DFT results

Within PBEsol, As on P's site next to a vacancy of P in zinc-blende InP (space group F-43m) (in the lowest form on its migration path) (remark: a rival form or path lies close; the same calculation in r2SCAN missed its lab check) is found to have a lowest principal value of the defect elastic dipole, q = -1, Fermi energy at the valence-band maximum (expansion positive) of -12.7 eV, an intermediate principal component of the defect elastic dipole in charge state -1, Fermi energy at the valence-band maximum, positive for a defect that expands the host of -12.7 eV and a most positive principal value of the elastic dipole tensor for charge state -1, Fermi level pinned at the VBM (positive for an expansive defect) of -2.7 eV.
An O atom (bonded to 3 In and 1 Zn; 3.52 Å from the defect) at an O vacancy holding two H (charge +2; as one H on metal and a hydroxyl; the missing O was bonded to 1 In, 1 Ga and 2 Zn; nearest metals Zn at 2.0 Å, Zn at 2.0 Å, In at 2.2 Å, Ga at 2.4 Å and Zn at 3.4 Å) in In-Ga-Zn oxide (amorphous, 1:1:2 metal atomic ratio) was studied in LAK on r²SCAN geometries (remark: such values missed their lab check; a learned potential made the glass), where its ¹⁷O NMR quadrupolar coupling parameter C_Q equals -1.70 MHz.
an individual Pd atom on the (111) surface of Al was studied in transition-state theory on PBEsol with r²SCAN+rVV10's prefactor (remark: the same calculation in r2SCAN+rVV10 missed its lab check on barriers; only a scale, as the barrier is under 3 kT), where its hopping rate per path in the easiest direction at 25 °C equals 6e+11 s⁻¹, its hopping rate per path in the easiest direction at 100 °C equals 7.9e+11 s⁻¹, its hopping rate per path in the easiest direction at 250 °C equals 1.1e+12 s⁻¹ and its hopping rate per path in the easiest direction at 400 °C equals 1.3e+12 s⁻¹.
Within r2SCAN, an O atom (bonded to 4 Zn; 2.97 Å from the defect) (the higher in coupling of 2 such) at an O vacancy with one H 2.3 Å away (charge -1; as H on metal; the missing O was bonded to 1 Ga and 3 Zn; the metals nearest to the vacant site are Zn at 1.3 Å, Ga at 1.5 Å, Zn at 2.0 Å, Zn at 2.4 Å and Zn at 3.5 Å) in amorphous Ga-Zn oxide (Ga:Zn = 1:5) (remark: such values missed their lab check; a learned potential made the glass; metals trap two of the electrons, and in HSE06 such forms are almost never as stable as charge +1) is found to have a ¹⁷O NMR quadrupolar coupling parameter C_Q of 3.54 MHz and a quadrupole asymmetry parameter η of 0.43.
A bismuth substitutional on antimony in zinc-blende indium(III) antimonide (space group #216) (Δμi = 0 for all elements, relative to the elemental phases) was studied in HSE06 (remark: an unsure finite-size correction; not checked against measurements), where its E_form (EF at midgap) equals 0.37 eV, its q minimizing the formation energy E_f(q) at EF = Eg/2 above the VBM equals 0.00 e and its formation energy in the 0 charge state with the Fermi level at the valence band maximum equals 0.37 eV.
a single ruthenium adatom on the (111) surface of iridium with quarter-monolayer chlorine coverage was studied in RPBE (remark: the same calculation in r2SCAN+rVV10 missed its lab check on metal adatoms; a lower site may have been missed; the adatom is metastable, as it's lower once it enters or rearranges the surface; the added element's arrangement is assumed), where its energy change on adsorbing an isolated atom on the surface (negative if bound) equals -5.462 eV.
Within LAK on r²SCAN geometries, an O atom (bonded to 2 In and 2 Zn; 3.15 Å from the defect) at an O vacancy (charge +2; the missing O was bonded to 2 In and 2 Zn; nearest metals In at 2.4 Å, In at 2.7 Å, Zn at 2.7 Å, Zn at 2.7 Å and Zn at 2.7 Å) in amorphous indium-zinc oxide (1:1 In:Zn) (remark: such values missed their lab check; a learned potential made the glass) is found to have a ¹⁷O NMR quadrupolar coupling parameter C_Q of -2.33 MHz.
Within transition-state theory on HSE06-D3(BJ)//r²SCAN+rVV10, the etch step (*O)SiF3 + HF(g) + HF(g) → *OH + HF(g) + SiF4(g) (HF breaking the last Si-O back bond, with a second HF as the proton's relay; once the site has reacted with 2 HF) on α-cristobalite SiO2(101) with 4.9 × 10¹⁴ NH2 cm⁻² (1.63 nm² surface cell) (remark: r2SCAN+rVV10 missed its lab check on barriers; a higher saddle may lie on the way; a lower path may exist; a proton is already shared or passed in the adsorbed state; other bonds change too; the surface is metastable, as it has a lower form) is found to have a decadic logarithm of the barrier-crossing rate constant in s⁻¹ from the adsorbed state at 25 °C of -18.5, a decadic logarithm of the barrier-crossing rate constant in s⁻¹ from the adsorbed state at 250 °C of -4.9 and a decadic logarithm of the barrier-crossing rate constant in s⁻¹ from the adsorbed state at 600 °C of 2.3.
Within RPBE//rev-vdW-DF2, Cu(iPr-amd) adsorbed on Al-terminated θ-CuAl2(001) precovered with 2.7 CH3CH(CH2)CH3 per nm² (1.83 nm² cell, iPr-amd: N,N'-diisopropylacetamidinate) (remark: the same calculation in rev-vdW-DF2 missed its lab check on clean surfaces; the surface itself rearranges; the layer rearranges into a lower form than its reference; the search may have missed a lower arrangement of the layer) is found to have an Ead (negative = bound) of -1.84 eV and a change in E_ads with respect to the pristine surface (positive = less strongly bound) of 1.04 eV.
Within ωB97M-V/SMD//B3LYP-D4 with no outer waters, the aqueous equilibrium [MoO3(C6H4O2)]²⁻ + C6H6O2 ⇌ [MoO2(C6H4O2)2]²⁻ + H2O (ligand, in any protonation state: catecholate) (remark: not checked against measurements, and ωB97M-V/SMD's mean absolute error on binding constants is 9.3 log units) is found to have a log Keq at 25 °C of 3.2 and a standard reaction free energy ΔG° at 25 °C of -18.5 kJ mol⁻¹.
Within r²SCAN+rVV10, a C atom (in C11H10Co2O5; bonded to 2 C and 2 Co) of the adsorbed product of the step CCTBA → CO* + C11H10Co2O5* (CCTBA dissociates at its Co-C bond) on bare Pt(111) (coverage 0.94 per nm²) (remark: the program warned about the relaxation's electronic state; the product may have lower forms) is found to have a C-C bond length (min) of 1.37 Å, a maximum bond distance r_max(C–C) of 1.52 Å, a smallest bond length d(C–Co) of 1.92 Å, a length of the longest carbon–cobalt bond of 2.08 Å and a vertical distance above the highest heavy atom of the adsorbate-free surface of 3.2 Å.
A fluorine substitutional on selenium in 2H-tungsten diselenide was studied in HSE06 (remark: unreliable, as a larger cell changes the relaxation energy greatly; this method missed its lab check on levels), where its reorganisation energy λ for electron capture by a centre of charge +1 equals 0.53 eV.
a dangling bond of Ge3≡Ge• type near the Ge(001)/HfO2 interface (0.7 Å into the Ge from interface 2, the lower (001) face of Ge against HfO2, total charge 0, reaction: Ge• + HF → Ge-F + H) was studied in HISS (remark: one path at one site in one model; the released atom ends up bonded, not free; an end point may not be fully relaxed; not checked against measurements), where its Ea,fwd equals 0.14 eV.
Within HSE06 on r²SCAN geometries, an O atom (bonded to 3 In at 2.00 to 2.12 Å) in amorphous indium-zinc oxide (5:1 In:Zn) (melt-quench model no. 6, without defects) (remark: such values missed their lab check; a learned potential made the glass) is found to have a ¹⁷O NMR quadrupolar coupling parameter C_Q of 3.94 MHz.
Within r²SCAN+rVV10, the 4H-SiC(000-1) surface with every top C atom bearing one H, once 1.0 HF/nm² have been adsorbed (0.98 nm² surface cell) (remark: a rebuilt layer, which a real surface needn't reach; on the hexagonally stacked one of this polytype's two terraces; this method missed its lab check on level shifts) is found to have a VBM of the upper half of the slab vs. vacuum of -4.63 eV and a LUMO level of the upper half of the slab relative to vacuum of -1.70 eV.
Within HSE06, a Si atom (bonded to 1 F at 1.60 Å, 1 O at 1.62 Å, 1 Si at 2.32 Å and 1 Ge at 2.37 Å; bonded to the added F; 0.5 Å into the Si0.5Ge0.5 from the Si0.5Ge0.5/SiO2 interface at the channel's lower face) at a Si dangling bond (backed by one Ge, one O and one Si) with added F (charge 0; 0.2 Å into the amorphous SiO2 from the Si0.5Ge0.5/SiO2 interface at the channel's lower face) in a stack of HfO2/SiO2/Si0.5Ge0.5(001) (channel strained to Si) (remark: one small model of the interface; the alloy is an ordered stand-in) is found to have a q_IAO(Si) in the ground state of 1.17 e.